DFT results

formula, symmetry, system, method, remark, result, experiment
Cd4HgSe5, R3m, -, PBEsol0+SOC, -, computed band gap 1.38 eV, -
rock-salt indium monoselenide, -, -, LDA, -, formation energy -0.44 eV per atom, "InSe (phase not stated): formation enthalpy = -118 kJ/mol (powder, 298.15 K, uncertainty 13 kJ/mol, auxiliary data not documented, oxygen combustion calorimetry)"
BaGeF6, R-3m, -, r2SCAN, without LO-TO splitting, highest zone-center phonon 627 cm⁻¹, -
Sn3CdZn2O6, P3m1, -, HSE06, -, density of states within about 0.4 eV of the Fermi level 0.121 states/eV per atom, -
PtTiNb2S8, "P3m1, No. 156", (0001) plane strained biaxially by +2.4%, rVV10, -, lowest optical phonon at the zone centre (negative if imaginary) 21.93 cm⁻¹, -
Mg2CdO3, "P-3m1, No. 164", "(10-10) biaxial strain, ε∥ = +1.6%, ε⊥ = 0", revM11, -, computed smallest direct gap 9.396 eV, -
MgTl2SnS4, "I-42m, No. 121", -, HSE06, -, formation energy -0.71 eV per atom, -
PdNi2Al, P4/mmm, -, HSE06, -, volume 12.7 Å³ per atom, -